reaction Cu(acac)* → Cu* + acac* on Al/Cu-terminated θ-CuAl2(101), acac: acetylacetonate by rev-vdW-DF2 (remark: this method missed its lab check; the surface itself rearranges; no saddle, as the path falls straight to the products; the top lies below the separated reactants or products) => energy of the proposed path's top above the adsorbed reactant -0.08 eV
single Mn atom adsorbed on clean ZrN(100), no reaction with the surface by GGA-PBEsol (remark: the same calculation in r2SCAN+rVV10 missed its lab check) => binding energy against the free atom (positive if bound) 2.30 eV
S substitutional at the Te site of freestanding single-layer GaTe by r2SCAN+rVV10 => most stable charge with Fermi level in mid gap 0.00 e
MgO (Fm-3m), Mn on Mg's site, net spin 3 μB at charge +2 and 4 μB at charge +1 by HSE (remark: such energies were too low in their lab check) => vertical emission energy if radiative (electron capture at charge +2) 3.21 eV, vertical photoionization energy (electron release from charge +1) 6.40 eV, vertical emission energy if radiative (hole capture at charge +1) 0.14 eV, vertical photoionization energy (hole release from charge +2) 3.33 eV
wurtzite BeO (P63mc), interstitial S, in the lowest form on its migration path by GGA-PBEsol (remark: not checked against measurements) => lowest principal value of the elastic dipole (positive if it expands the crystal) (charge -2, Fermi level at the valence band top) 38.5 eV, middle principal value of the elastic dipole (positive if it expands the crystal) (charge -2, Fermi level at the valence band top) 40.5 eV, highest principal value of the elastic dipole (positive if it expands the crystal) (charge -2, Fermi level at the valence band top) 45.1 eV
fluorinated monoclinic HfO₂(1̄11) with a surface F density of 18.3 × 10¹⁴ cm⁻², F atom (bonded to C, and to Hf of the surface) of intact adsorbed hexafluorobutadiene, θ = 0.76 nm⁻² by PBEsol ΔSCF on r2SCAN+rVV10 geometries (remark: not checked against measurements; the surface is metastable, as it has a lower form) => core-level F 1s binding-energy shift (relative to F bonded to C in gaseous C4F6, 1.35 Å from its heavy neighbour) -0.35 eV
bare Al(111), ordered monolayer of the phosphonic acid C18H39O3P (R-PO(OH)2 → RPO3H* + ½ H2, R = octadecyl), 3.63 molecules per nm², 1 per cell by BEEF-vdW on rev-vdW-DF2 geometries (remark: this kind of calculation missed its lab check; such changes were mostly too negative; a thicker slab binds a little more weakly) => change in work function on coating -1.61 eV
the gas-phase ion-pair formation e⁻ + ScH(OiPr)2 → ScH(OiPr)⁺ + OiPr⁻ + e⁻ by B2GP-PLYP-D3(BJ)//ωB97X-D3(BJ) (remark: not checked against measurements) => thermochemical threshold energy at 0 K 9.41 eV
single Sr atom inserted into the a-Si:H network at 10 at.% H, Fermi level in the centre of the gap by PBEsol on r2SCAN geometries (remark: not checked against measurements; a learned potential made the glass; no lower charge was tried; this method may prefer other sites) => most stable charge state 0.00 e
nitrogen substituting for oxygen near the interface of amorphous SiO₂ on amorphous InGaZnO₄, 2.5 Å from interface 1 in a-InGaZnO₄, coordinated by 1 Ga, 1 In and 1 Zn by HSE (remark: one site in one model; a metastable level; the glass itself may hold the carrier; this method missed its lab check; includes rebonding) => vertical level above valence band of amorphous InGaZnO4 (charge 0 to -1) 3.39 eV, relaxation energy after the vertical transition (charge 0 to -1) 1.69 eV, vertical level above valence band of amorphous InGaZnO4 (charge -1 to 0) 0.50 eV, relaxation energy after the vertical transition (charge -1 to 0) 1.20 eV, mass-weighted displacement ΔQ between the charge states (0/-1) 6.7 amu^½ Å
amorphous mixed oxide of indium, gallium and zinc in the atomic proportions 5:1:3, O atom (bonded to 3 In and 1 Zn; 3.18 Å from the defect) at an O vacancy (charge +2; the missing O was bonded to 1 In and 3 Zn; nearest metals Zn at 2.2 Å, In at 2.2 Å, Zn at 2.3 Å, Zn at 2.3 Å and In at 2.8 Å) by r²SCAN (remark: such values missed their lab check; a learned potential made the glass) => quadrupole coupling C_Q of ¹⁷O -3.16 MHz, field-gradient asymmetry η 0.56
CuAu-I ordered In₀.₅Ga₀.₅As (No. 115), In vacancy defect neighboring a substitutional Te impurity at the As site, In and Ga in alternate (001) planes (the real alloy is mostly random), charge -2, atom: As with 2 Ga at 2.45 to 2.46 Å and 1 In at 2.61 Å, 2.2 Å from the defect by r2SCAN ΔSCF (remark: such values missed their lab check; one k-point can split like atoms by about 0.3 eV) => core-level As 3d binding-energy shift (relative to the perfect crystal) -0.92 eV, initial-state part of the As 3d shift (relative to the perfect crystal) -0.88 eV, final-state (screening) part of the As 3d shift (relative to the perfect crystal) -0.04 eV
hydroxylated α-Al₂O₃(0001) (15.3 bridging OH/nm²), ordered monolayer of the aminosilane C15H36N2Si (O-H* + R-SiMe2(NMe2) → O-SiMe2R* + HNMe2, R = 11-aminoundecyl), surface density 3.41 molecules per nm², 2 in each cell by rev-vdW-DF2 (remark: this kind of calculation missed its lab check; such tilts were far too large) => mean tilt of the tails from the surface normal 45.5 degrees
Al₃Nb (No. 139), substitutional W impurity at the Al site, most favorable crystallographically distinct site by optB86b-vdW on r2SCAN geometries (remark: not checked against measurements) => solution energy (against bulk W and bulk Al) 2.28 eV
wurtzite ZnO (No. 186), substitutional N impurity at the O site neighboring a substitutional Ag impurity at the Zn site, lowest-energy structure taken separately for each charge by r²SCAN (remark: not checked against measurements) => lowest principal value of the elastic dipole (positive if it expands the crystal) (charge -1, Fermi level at the valence band top) 4.9 eV, middle principal value of the elastic dipole (positive if it expands the crystal) (charge -1, Fermi level at the valence band top) 7.3 eV, highest principal value of the elastic dipole (positive if it expands the crystal) (charge -1, Fermi level at the valence band top) 7.3 eV
dissociation of adsorbed BHBr₂ into adsorbed BBr₂ and H on Mo(111) by RPBE//rev-vdW-DF2 (remark: not checked against measurements) => reaction energy (each species adsorbed separately) 0.37 eV
amorphous InGaZnO4, reaction Zn-O + H2 → Zn-H + H-O of one molecule with one Zn-O bond, at one 1.99 Å bond picked for a low product, with the attacked Zn bonded to 4 O, and the leaving O to 1 Ga, 1 Zn and 1 In at angles of 100° and 116° to the bond, at the transition state by r2SCAN+rVV10 (remark: a learned potential made the glass; other bonds change too; reducing the cations instead may be far more favourable) => Bader charge of the attacked Zn 1.32 e, Bader charge of the leaving O -1.27 e, Bader charge of the molecule's attacking H -0.03 e, Bader charge of the transferred H 0.04 e
cuprite (Cu₂O), interstitial H atom neighboring a substitutional Zn impurity at the Cu site, charge 0, atom: O with 3 Cu at 1.82 to 1.92 Å and 1 Zn at 1.95 Å, 1.9 Å from the defect by PBEsol ΔSCF on r2SCAN geometries (remark: such values missed their lab check) => core-level O 1s binding-energy shift (relative to the perfect crystal) -0.47 eV
near-interface hydrogen interstitial in a-Al₂O₃/ML-MoS₂, amorphous Al₂O₃ layer, 6.5 Å away from interface 1, bonded to 1 oxygen when the charge is +1 and to 2 aluminum when it is -1 by TASK (remark: one site in one model; one charge is only metastable; its depth differs with its charge; the same calculation in HSE06 missed its lab check) => transition level above valence band of monolayer MoS2 (+1/-1) 1.96 eV
quartz-type GeO₂, substitutional S impurity at the O site, charge +1, spin 1/2, about C1 symmetry, nucleus: O with 2 Ge at 1.75 to 1.76 Å, 2.94 Å from the atom with the most spin by HSE (remark: a lower, rearranged state exists) => net p spin on the atom (in its PAW sphere) 0.030 electrons
oxygen vacancy near the interface between Al₂O₃ and In-terminated InP(001), 3.5 Å into the amorphous Al2O3 from interface 1, the upper cation-terminated (001) face of InP against Al2O3, at a site bonded to 3 Al by HSE (remark: one site in one model) => net spin moment (charge state +1) 1 μB, shortest distance across the vacancy, Al-Al (charge state +1) 3.12 Å, largest Hirshfeld spin of one atom, on Al (charge state +1) 0.26 μB
gas-phase ion-pair formation e⁻ + Sc(NEtMe)2(OH) → Sc(NEtMe)(OH)⁻ (rearranged) + NEtMe⁺ (rearranged) + e⁻ by PBE0-D3(BJ)//ωB97X-D3(BJ) (remark: not checked against measurements) => thermochemical threshold energy at 0 K 8.27 eV
NH₃-aided aqueous reaction of water with the SiGe model cluster SiH(OH)₂-GeH₃ that breaks the Si–Ge bond, associative attack at 1 molar etchant, with 3 more water molecules included explicitly by ωB97M-V/C-PCM//B3LYP-D4 (remark: this method missed its lab check; in ωB97M-V/SMD it lies below a neighboring minimum, so is no barrier from that side) => Gibbs energy of the second transition state relative to the separated reactants (Si-Ge breaks, 25 °C) 33.9 kJ/mol
a single Bi adatom on 4H-SiC(0001), with one H on each top Si atom, unreacted with the surface by rev-vdW-DF2 (remark: the same calculation in r2SCAN+rVV10 missed its lab check; rests on an intact structure that is metastable against reacting with the surface) => binding energy against the free atom (positive if bound) 0.17 eV
amorphous mixed oxide of indium, gallium and zinc in the atomic proportions 1:4:1, Zn atom (bonded to 4 O; 3.89 Å from the defect) at an O vacancy (charge +2; the missing O was bonded to 2 Ga and 1 Zn; nearest metals Ga at 2.3 Å, Zn at 2.4 Å, Ga at 2.6 Å, Ga at 3.5 Å and Ga at 3.6 Å) by r²SCAN (remark: not checked against measurements; a learned potential made the glass; without the cell's charged background, about 0.2 eV higher per unit of positive charge; with the core hole its sign may differ) => initial-state Zn 1s binding-energy shift (relative to its element's mean in the defect-free film) 0.36 eV, initial-state Zn 1s binding-energy shift (relative to the same atom without the defect) 0.12 eV
germanium vacancy close to the interface between SiO₂ and Si₀.₇₅Ge₀.₂₅(110) strained to the Si lattice constant, interface 2, 2.6 Å into Si₀.₇₅Ge₀.₂₅, 4×Si coordination by HSE (remark: one site in one model; one charge is only metastable; this method missed its lab check) => vertical level above valence band of Si0.75Ge0.25 (charge -1 to -2) 1.10 eV, relaxation energy after the vertical transition (charge -1 to -2) 0.18 eV, vertical level above valence band of Si0.75Ge0.25 (charge -2 to -1) 0.74 eV, relaxation energy after the vertical transition (charge -2 to -1) 0.18 eV, mass-weighted displacement ΔQ between the charge states (-1/-2) 2.6 amu^½ Å
reaction Ir(EtCp)(chd)* + O* → Ir(EtCp)* + cyclo[CH(O)CHCH2CH2CHCH]* on Ir(111) precovered with 5.0 O per nm², 1.61 nm² cell, chd: 1,3-cyclohexadiene by rev-vdW-DF2 (remark: this method missed its lab check on clean surfaces' barriers; an adsorbed state may be short-lived; the barrier may be too high, as the path starts above the reactants' lowest state; a lower path, on which other bonds change too, may exist; the barrier may be too low, as DFT didn't follow the whole path; the path may rise further; only an estimate, as no saddle converged) => activation barrier from the separately adsorbed reactants 2.47 eV
diamond (Fd-3m) with Te on 1.56% of the C sites (2.8×10²¹ cm⁻³), periodic array of neutral dopants, at the undoped r2SCAN lattice, site symmetry 3m, no spin-orbit coupling by HSE06 on r2SCAN geometries (remark: not checked against measurements; another form is close in energy, and other methods may prefer it) => computed mean energy of the Te p level in the gap (above the valence band edge) 4.09 eV, computed bottom of the Te p level in the gap (above the valence band edge) 3.87 eV, computed top of the Te p level in the gap (above the valence band edge) 4.25 eV, filling of the Te p level in the gap 100 %, share on Te of the Te p level in the gap 37 %
the gas-phase silylation Ru(CH2CHCH2)2(cod) + SiH4 → Ru(CH2CHCH2)(SiH3)(cod) + CH3CHCH2, cod: 1,5-cyclooctadiene by r2SCAN-D4//ωB97X-D3(BJ) (remark: not checked against measurements; part of the path wasn't followed, so the barrier may be higher) => activation enthalpy at 298 K (from separated reactants, singlet path) 75.6 kJ/mol
amorphous In-Ga-Zn oxide (In:Ga:Zn = 5:1:6), hydroxyl's H at interstitial H (charge -1; with two electrons trapped on metals) by r²SCAN (remark: such values missed their lab check, which had only other elements; a learned potential made the glass; most sites may ionize in a larger cell; some sites aren't minima in HSE06; most sites include a lasting rearrangement of the glass; most sites are probably less stable than at charge +1) => size of the quadrupole coupling C_Q of ²H (mean over the 8 sites where its O is bonded to 1 In and 1 Zn) 0.247 MHz, size of the quadrupole coupling C_Q of ²H (mean over the 7 sites where its O is bonded to 1 In and 2 Zn) 0.249 MHz
amorphous ternary oxide containing indium and zinc in a mole ratio of 1 to 1, O atom (bonded to 1 In and 3 Zn; to 1 In and 2 Zn without the defect; 3.95 Å from the defect) at an O vacancy (charge +2; the missing O was bonded to 1 In and 2 Zn; nearest metals Zn at 2.1 Å, Zn at 2.1 Å, In at 2.5 Å, In at 3.4 Å and Zn at 3.5 Å) by LAK on r2SCAN geometries (remark: such values missed their lab check; a learned potential made the glass) => quadrupole coupling C_Q of ¹⁷O 2.03 MHz
AlP (No. 216), Cu on Al's site at the Al core of the 30° Shockley partial, Burgers vector 1/6⟨112⟩, line along ⟨110⟩, glide plane (111), core structure: glide set, with its core atoms paired along the line, one defect per 15.5 Å of line by HSE06 on r2SCAN geometries (remark: the same calculation in r2SCAN missed its lab check in Si) => binding energy to the dislocation (positive if they attract, Fermi level 1.21 eV above the valence band) 2.15 eV, binding energy to the dislocation (positive if they attract, Fermi level 2.28 eV above the valence band) 0.12 eV